{"formula": "bare (100)-oriented germanium surface with asymmetric dimers in a primitive (2×2) pattern", "case": "surface Ge atom (bonded to 3 Ge, and to In of the adsorbate; 0.2 Å below the adsorbate-free surface's top heavy atom; one of 2 alike) beside the adsorbed product of the step InMe3 → InMe2* + Me*, coverage 0.78 per nm²", "xc": "r2SCAN ΔSCF on r2SCAN+rVV10 geometries", "remark": "its lab check passed, but had no case like this; a 3p hole stands in for the 3d one; the product may have lower forms", "BE(Ge 3d5/2) relative to E_vac of the surface prior to adsorption (single-line experimental calibration) [eV]": 33.28, "Ge 3d5/2 chemical shift referenced to the substrate's own Ge 3d5/2 line [eV]": -0.52, "Ge 3d5/2 BE shift from the substrate line (initial-state part only) [eV]": -0.53, "final-state contribution to the Ge 3d5/2 core-level shift relative to the substrate peak [eV]": 0.01}
{"formula": "Ir(111), with a quarter layer of O in fcc hollows (2×2)", "case": "Ge atom (bonded to 4 Cl, and to O of the surface) of intact adsorbed GeCl4, coverage 0.98 per nm²", "xc": "RPBE ΔSCF on r2SCAN+rVV10 geometries", "remark": "its lab check passed, but had no case like this; a 3p hole stands in for the 3d one; at best metastable, as a reacted form is lower", "binding energy of the Ge 3d5/2 photoemission line (zero at the Fermi level, calibrated using one measured line) [eV]": 30.72}
{"formula": "bare Si0.5Ge0.5(100), with buckled dimers (p(2×2))", "case": "surface Ge atom (bonded to 2 Si and Ge, and to Al of the adsorbate; 0.3 Å below the adsorbate-free surface's top heavy atom) beside intact adsorbed AlMe2Cl, coverage 0.82 per nm²", "xc": "r2SCAN ΔSCF on r2SCAN+rVV10 geometries", "remark": "its lab check passed, but had no case like this; one random arrangement of the alloy; a 3p hole stands in for the 3d one; at best metastable, as a reacted form is lower", "BE(Ge 3d5/2) relative to E_vac of the surface prior to adsorption (single-line experimental calibration) [eV]": 33.68, "Ge 3d5/2 chemical shift referenced to the substrate's own Ge 3d5/2 line [eV]": -0.23, "Ge 3d5/2 BE shift from the substrate line (initial-state part only) [eV]": -0.26, "final-state contribution to the Ge 3d5/2 core-level shift relative to the substrate peak [eV]": 0.03}
{"formula": "amorphous SiO2 with 4.1 OH per nm²", "case": "Ge atom (in F2Ge; bonded to 2 F, and to 2 O of the surface) of the adsorbed product of the step O-H* + O-GeF3* → (O)2GeF2* + HF (earlier: GeF4 binds at O-H and loses F as HF), coverage 0.69 per nm²", "xc": "PBEsol ΔSCF on r2SCAN+rVV10 geometries", "remark": "its lab check passed, but had no case like this; one small patch, and a learned potential made the glass; the surface is metastable, as it has a lower form; a 3p hole stands in for the 3d one; the product may have lower forms", "BE(Ge 3d5/2) relative to E_vac of the surface prior to adsorption (single-line experimental calibration) [eV]": 39.25}